| Compound | Case | Theory | Remark | Energy of the transition state less that on the clean surface, both relative to the gas [eV] |
|---|---|---|---|---|
| reaction HCOOH* → HCO* + OH* on Ru(0001) precovered with 1.3 PhEt per nm² | 1.59 nm² cell, PhEt: ethylbenzene | rev-vdW-DF2 | this method missed its lab check on clean surfaces' barriers; the clean surface's cell may differ in width | 0.02 |
| HCOOH(a) → COOH(a) + H(a) on the Mo(110) surface with a preadsorbed fluorine density of 10.7 atoms/nm² | cell cross-section 1.12 nm^2 | RPBE//rev-vdW-DF2 | the layer has a lower arrangement that the search missed; the barrier may be too high, as the path starts above the reactants' lowest state; the layer rearranges into a higher form than its reference, and a lower one may exist | 0.43 |